First-principles data

According to PET-MAD-S 1.6 (machine-learned potential), a (001)-oriented In3Pd2Sr2 surface (space group C2/m) (13.9 Å film) has a surface energy per unit area of 0.93 J/m^2.

According to DFT-LDA, a (11-20)-oriented ordered In0.75Ga0.25P0.5Sb0.5 surface (space group R3m) (4.3 Å film) (remark: doubtful: it includes the strain energy of another functional's geometry) has a surface energy per unit area of 0.51 J/m^2.

At the DFT (PBEsol) level, the (010) surface of Ta3Mo2Rh (space group Cmmm) (20.1 Å film) shows a surface energy per unit area of 3.40 J/m^2.

According to DFT (PBEsol), the (110) surface of Mg2NiAg (space group P4/mmm) (6.5 Å film) has a surface energy per unit area of 1.16 J/m^2.